We ran RPBE on rescaled r²SCAN geometries (VASP) on tantalum replacing ruthenium at the intrinsic stacking fault on the (111) plane in Ru (ruthenium) (Fm3̄m) (relative to the bulk site) (remark: not checked against measurements) and found that its E_seg (hexagonal stacking, 1.1 Å from the fault midplane) is 0.205 eV, its E_seg (cubic stacking, 3.2 Å from the fault midplane) is 0.048 eV and its E_seg (cubic stacking, 5.4 Å from the fault midplane) is -0.044 eV.

We ran r²SCAN (VASP) on lead replacing silicon at the intrinsic stacking fault on the (111) plane in Si (silicon) (Fd3̄m) (q = 0, with respect to the same defect in the bulk) (remark: not checked against measurements) and found that its E_seg (hexagonal stacking, 0.4 Å from the fault midplane) is -0.091 eV, its E_seg (hexagonal stacking, 2.8 Å from the fault midplane) is -0.067 eV, its E_seg (cubic stacking, 3.6 Å from the fault midplane) is -0.016 eV, its E_seg (cubic stacking, 5.9 Å from the fault midplane) is 0.007 eV and its E_seg (cubic stacking, 9.8 Å from the fault midplane) is 0.000 eV.

We ran HSE06 on r²SCAN geometries (VASP) on Sn on Si's site at the quadruple Shockley stacking fault (4,4) on (0001) in SiC (P63mc) (4H polytype, Zhdanov numbers counted towards the Si face, charge 0, relative to its hexagonal site in the bulk) (remark: not checked against measurements) and found that its site energy at 0.9 Å from the fault center toward the anion face (hexagonal stacking) is -0.002 eV and its site energy ΔE in a cubic stacking environment, 1.6 Å from the centre of the planar defect towards the cation-terminated face is 0.042 eV.

When substitutional Sb solute on the As site at a coherent (111) twin boundary in GaAs (gallium arsenide) (F4̄3m) (rotation twin boundary, defect charge 0, with respect to the same defect in the bulk) is calculated with HSE06 on r²SCAN geometries (VASP) (remark: not checked against measurements), the segregation energy in a hexagonally stacked layer 1.2 Å from the fault centre towards the cation face is -0.016 eV and the segregation energy E_seg (negative if favorable) in locally cubic stacking, 2.1 Å from the fault center on the anion-face side is -0.008 eV.

We ran r²SCAN (VASP) on Pb on Ge's site at the intrinsic stacking fault on (111) in Ge (Fd-3m) (charge 0, relative to its site in the bulk) (remark: not checked against measurements) and found that its E_seg (hexagonal stacking, 0.4 Å from the fault midplane) is -0.058 eV, its E_seg (hexagonal stacking, 2.9 Å from the fault midplane) is -0.043 eV, its E_seg (cubic stacking, 3.7 Å from the fault midplane) is -0.009 eV and its E_seg (cubic stacking, 10.3 Å from the fault midplane) is 0.000 eV.

When Zr on Ga's site at the intrinsic stacking fault on (111) in GaP (F-43m) (charge +1, relative to its site in the bulk on the polar fault's lower-energy side) is calculated with PBEsol on rescaled r²SCAN geometries (VASP) (remark: not checked against measurements; uncertain by about 0.005 eV from the potential step across the fault), the segregation energy in a hexagonally stacked layer 0.4 Å from the fault centre towards the cation face is -0.148 eV and the site energy at 2.8 Å from the fault center toward the anion face (hexagonal stacking) is -0.084 eV.

We ran r²SCAN (VASP) on N interstitial at the (111) ISF in Al (aluminum) (Fm3̄m) (most favorable bulk site taken as the zero of energy) (remark: not checked against measurements) and found that its E_seg (0.8 Å from the fault midplane, coordinated by 4 Al) is -0.096 eV, its E_seg (1.5 Å from the fault midplane, coordinated by 4 Al) is -0.056 eV, its E_seg (2.9 Å from the fault midplane, coordinated by 4 Al) is -0.020 eV, its E_seg (4.1 Å from the fault midplane, coordinated by 4 Al) is 0.034 eV and its E_seg (11.6 Å from the fault midplane, coordinated by 6 Al) is 0.797 eV.